Calculated properties

vdW-DF3-opt2 predicts that NaGaO2 (space group R-3m) (+3% biaxial strain in the (0001) plane) (remark: doubtful) has a lowest q = 0 optical phonon frequency ν_opt (minus sign if imaginary) of 156.4 cm⁻¹.
hybrid DFT (HSE06) gives ordered Si0.5Ge0.5O2 (space group P1) (at 4 GPa) a lowest q = 0 optical phonon frequency ν_opt (minus sign if imaginary) of 73.65 cm⁻¹.
PET-MAD-S 1.6 (machine-learned potential) predicts that Ba4GeP (space group P4/mmm) has a lowest q = 0 optical phonon frequency ν_opt (minus sign if imaginary) of 40.13 cm⁻¹.
DFT (r2SCAN) gives Ta2CrTiMn2 (space group C2/m) (on the lattice of Ta2CrMn2Co) a lowest q = 0 optical phonon frequency ν_opt (minus sign if imaginary) of 162.3 cm⁻¹.
hybrid DFT (HSE06) gives Nb2Pt (space group I4/mcm) a lowest q = 0 optical phonon frequency ν_opt (minus sign if imaginary) of 99.21 cm⁻¹.
SevenNet-l3i5 (machine-learned potential) gives AgGa2SnSr (space group Imm2) a lowest q = 0 optical phonon frequency ν_opt (minus sign if imaginary) of 34.80 cm⁻¹.
DFT (PBEsol) predicts that ordered Si0.5Ge0.5 (space group P-6m2) (strained +2.4% in shear between [0001] and [11-20]) has a lowest q = 0 optical phonon frequency ν_opt (minus sign if imaginary) of 60.03 cm⁻¹.
DFT (r2SCAN) gives stannite Cu2HgSiTe4 (space group I-42m) (+1.6% uniaxial strain along [100], other dimensions held) a lowest q = 0 optical phonon frequency ν_opt (minus sign if imaginary) of 36.48 cm⁻¹.
DFT (r2SCAN) gives Y3As2Bi (space group P-3m1) a lowest q = 0 optical phonon frequency ν_opt (minus sign if imaginary) of 82.88 cm⁻¹.
DFT (PBEsol) predicts that Rb2MnCl4Br2 (space group I4/mmm) (on the lattice of K2MnCl4Br2) has a lowest q = 0 optical phonon frequency ν_opt (minus sign if imaginary) of 37.57 cm⁻¹.
PET-OMat-S (machine-learned potential) gives Y2ZrP3 (space group I4/mmm) (-1% biaxial strain in the (001) plane) a lowest q = 0 optical phonon frequency ν_opt (minus sign if imaginary) of 100.7 cm⁻¹.
PET-OMat-S (machine-learned potential) gives C16 NiZr2 (space group I4/mcm) (+0.75% uniaxial deformation along [110]) a lowest q = 0 optical phonon frequency ν_opt (minus sign if imaginary) of 101.9 cm⁻¹.